DFT-r2SCAN run on ZrTi (Amm2) finished: formation energy per atom = 0.04 eV/atom
r2SCAN+D4 run on trigonal Li4Ag2Te3 (#164) finished: formation energy per atom = -0.80 eV/atom